First-principles data

When the (001) surface of La5InSe4 (space group I4/m) is calculated with PBEsol, the surface energy γ is 0.61 J m-2.